Computed values

At the M06-SX level, Rb2PdHg2Cl8 (space group C2/m) shows a calculated band gap of 4.11 eV.